DFT results

[r²SCAN] YCuS₂ (space group Pnma): static dielectric constant = 14.4
[r2SCAN + SOC] ZnPdPt₂O₆ (space group Cmmm), negative charge carriers (e⁻) (remark: The undoped crystal's own electrons and holes change the coefficient by 10 μV/K or more up to 10¹⁹ per cm³ at 900 K, and the second set's often at heavier doping and lower temperature too. Those values, of which some even have their sign reversed, hang on the gap, and on giving electrons and holes the same relaxation time. r2SCAN usually makes a gap too narrow. HSE06 gives these bands a gap of 2.18 eV): thermopower at 300 K for a doping level of 1e+18 cm⁻³ = -687 μV K⁻¹, thermopower at 300 K for a doping level of 1e+19 cm⁻³ = -489 μV K⁻¹, thermopower at 300 K for a doping level of 1e+20 cm⁻³ = -294 μV K⁻¹, thermopower at 300 K for a doping level of 1e+21 cm⁻³ = -127 μV K⁻¹
[HSE06] Sr4BiNTe (space group I4mm): electronic dielectric constant = 6.99, index of refraction = 2.64, birefringence magnitude = 0.104, sub-bandgap reflectance = 0.204, electronic polarisability = 34.9 Å³ per formula unit
[r²SCAN] TaO(PO₄) (space group Pnma), P(2p) photoemission peak, reference: CoP, in space group 62: core-level binding energy referenced to the VBM = 131.34 eV, core-level shift = 1.84 eV, initial-state contribution to the core-level shift = -0.73 eV, core-hole screening contribution to the binding energy shift = 2.57 eV